1. fergusonite lanthanum orthoniobate in C2/c, +1% equibiaxial strain in (010): PBEsol longest Nb bond length in the first coordination shell 1.928 Å, strain perpendicular to the (010) plane -0.875 %
2. Nb5VN3 in Cm, -0.75% biaxial strain in the (001) plane: PBE longest Nb bond length in the first coordination shell 2.202 Å, strain perpendicular to the (001) plane 0.619 %
3. Hf2NbTi5Si8 in Pmm2, -2.4% biaxial strain in the (010) plane: r2SCAN longest Nb bond length in the first coordination shell 2.868 Å, strain perpendicular to the (010) plane 2.530 %
4. CaTaNb2O6 in Amm2, -3% equibiaxial strain in (100): PBEsol longest Nb bond length in the first coordination shell 2.143 Å, strain perpendicular to the (100) plane 2.266 %
5. TaNbO5 in Pmm2, -1% equibiaxial strain in (100): PBE longest Nb bond length in the first coordination shell 2.205 Å, strain perpendicular to the (100) plane 0.741 %
6. HfZrTa3NbC6 in Cm, +0.75% uniaxial strain along [001]: r2SCAN longest Nb bond length in the first coordination shell 2.299 Å, mean ε_trans -0.160 %
7. NbWO5 in Amm2, +2.4% equibiaxial strain in (001): PBEsol longest Nb bond length in the first coordination shell 2.014 Å, strain perpendicular to the (001) plane -1.825 %
8. ordered Ta0.5Nb0.5SbO5 in Pm, -1.2% equibiaxial strain in (001): PBEsol longest Nb bond length in the first coordination shell 2.193 Å, strain perpendicular to the (001) plane 0.575 %